Simulation summary

compound; symmetry; theory; WF [eV]
CaHfIr (001); P4/nmm, no. 129; DFT (r2SCAN); 2.63